Simulation summary

## hydroxylated α-cristobalite SiO2(101) (single silanols, 4.9 OH/nm²), reaction Y-O-H* + ZnEt2 → Y-O-ZnEt* + C2H6 (next cycle's ligand exchange; following O-H* + YCp3 → O-Y(C5H5)2* + CpH and then O-Y(C5H5)2* + H2O → O-Y(C5H5)(OH)* + CpH and then O-Y(C5H5)(OH)* + H2O → O-Y(OH)2* + CpH; the grafted Y is bonded to three O and one OH of the surface), calculated in a cell of 1.63 square nanometers
r²SCAN+rVV10 results
remark: a surface group had already gained or lost an atom, unlike in the equation; the reference surface relaxed to a lower form; the starting fragment isn't quite the equation's
d(Zn–O) of the new bond in the product: 1.76 Å